K3InPa2Te6 (space group C2/m)
functional: r2SCAN+rVV10
first-neighbor distance r(Pa–Te): 2.94 Å
first-neighbor distance r(In–Te): 3.31 Å
first-neighbor distance r(K–Te): 3.42 Å

Al₃CuHf₃Si₂ (space group P6̄2m)
functional: DFT-r2SCAN
PDOS(EF) of hafnium 5d orbitals per eV per atom of Hf: 0.43
PDOS(EF) of copper 3d orbitals per eV per atom of Cu: 0.029
PDOS(EF) of aluminum 3p orbitals per eV per atom of Al: 0.059
PDOS(EF) of silicon 3p orbitals per eV per atom of Si: 0.031

Al₂MgSe₄ (space group P4̄2m)
functional: DFT-HSE06
calculated minimum direct band gap: 3.25 eV
calculated energy gap including spin-orbit interaction: 3.10 eV

Ca₂Ir₂MgSn₃ (space group Cm)
functional: DFT-r2SCAN
first-neighbor distance r(Ir–Sn): 2.70 Å
first-neighbor distance r(Mg–Ir): 2.74 Å
first-neighbor distance r(Ca–Ir): 2.96 Å

ScPd2Cu (space group P4/mmm)
functional: DFT-r2SCAN
plasma frequency: 2.75 eV
RMS Fermi velocity: 4.14 ×10⁵ m/s
electrical resistivity times electron MFP: 37.7 ×10⁻¹⁶ Ω m²
ħω_p,min: 2.72 eV
maximum plasma frequency: 2.81 eV
ρλ along the most favorable axis: 29.7 ×10⁻¹⁶ Ω m²

TiRhIr2Al4 (space group R-3m)
functional: DFT-r2SCAN
magnitude of ms(Ti) with SOC: 1.04 μB

Ge₂LaPd₂ (space group P4/nmm)
functional: DFT-r2SCAN
plasma frequency: 4.55 eV
RMS Fermi velocity: 5.38 ×10⁵ m/s
electrical resistivity times electron MFP: 13.5 ×10⁻¹⁶ Ω m²
ħω_p,min: 2.93 eV
maximum plasma frequency: 5.17 eV
ρλ along the most favorable axis: 10.6 ×10⁻¹⁶ Ω m²

Rb3NiO3 (space group Cmcm)
functional: DFT-HSE06
calculated bandgap energy: 2.81 eV